First-principles data

We ran r2SCAN, with independent particles on AlScY (space group P63/mmc, #194) and found that its film's extinction coefficient k at 193 nm is 2.37, its film's refractive index n at 193 nm is 1.36 and its thickness for an optical density of 3 at 193 nm is 46 nm.

We ran r2SCAN, with independent particles on Sr4Te3 (space group R-3m, #166) and found that its film's extinction coefficient k at 193 nm is 1.69, its film's refractive index n at 193 nm is 1.77 and its thickness for an optical density of 3 at 193 nm is 63 nm.

When AuCsP (space group Cmce, #64) is calculated with r2SCAN+rVV10 with the gap of HSE06, with independent particles, the film's extinction coefficient k at 193 nm is 1.70 and the film's refractive index n at 193 nm is 1.52.

When GdPt3Si (space group P4mm, #99) is calculated with r2SCAN+rVV10, with independent particles, the film's extinction coefficient k at 193 nm is 1.57 and the film's refractive index n at 193 nm is 1.59.

We ran r2SCAN, with independent particles on CdBiAs (space group P1) and found that its film's extinction coefficient k at 193 nm is 1.84 and its film's refractive index n at 193 nm is 0.81.

We ran r2SCAN, with independent particles on LaPdSc (space group P4/nmm, #129) and found that its film's extinction coefficient k at 193 nm is 2.01, its film's refractive index n at 193 nm is 0.91 and its thickness for an optical density of 3 at 193 nm is 57 nm.

When BiPb4Tl3 (space group Pmna, #53) is calculated with r2SCAN+rVV10, with independent particles, the film's extinction coefficient k at 193 nm is 1.74, the film's refractive index n at 193 nm is 0.40 and the thickness for an optical density of 3 at 193 nm is 69 nm.

When IrMn2 (space group Cmcm, #63) is calculated with r2SCAN, with independent particles, the film's extinction coefficient k at 193 nm is 2.08, the film's refractive index n at 193 nm is 1.08 and the thickness for an optical density of 3 at 193 nm is 54 nm.

When O12OsPr6 (space group R-3, #148) is calculated with r2SCAN with the gap of HSE06, with independent particles, the film's extinction coefficient k at 193 nm is 0.25 and the film's refractive index n at 193 nm is 2.44.

We ran r2SCAN, with independent particles on AuGaSn (space group P-6m2, #187) and found that its film's extinction coefficient k at 193 nm is 1.79 and its film's refractive index n at 193 nm is 0.76.

We ran r2SCAN, with independent particles on CaGdSb (space group I4/mmm, #139) and found that its film's extinction coefficient k at 193 nm is 2.02, its film's refractive index n at 193 nm is 1.27 and its thickness for an optical density of 3 at 193 nm is 55 nm.

We ran r2SCAN, with independent particles on diiron silicide (Fe2Si) (space group P-3m1, #164) and found that its film's extinction coefficient k at 193 nm is 1.78, its film's refractive index n at 193 nm is 2.27 and its thickness for an optical density of 3 at 193 nm is 58 nm.

When C5Ti4W (space group R-3m, #166) is calculated with r2SCAN, with independent particles, the film's extinction coefficient k at 193 nm is 2.21, the film's refractive index n at 193 nm is 1.91 and the thickness for an optical density of 3 at 193 nm is 48 nm.

When BeSb2Sn (space group I-42d, #122) is calculated with r2SCAN+rVV10 with the gap of HSE06, with independent particles, the film's extinction coefficient k at 193 nm is 2.46, the film's refractive index n at 193 nm is 1.10 and the thickness for an optical density of 3 at 193 nm is 45 nm.

When Fe19Si12O48 (space group P-1) is calculated with r2SCAN+U with the gap of HSE06, with independent particles, the film's extinction coefficient k at 193 nm is 0.50 and the film's refractive index n at 193 nm is 1.88.

We ran r2SCAN, with independent particles on OSc2 (space group Fd-3m, #227) and found that its film's extinction coefficient k at 193 nm is 1.26 and its film's refractive index n at 193 nm is 1.17.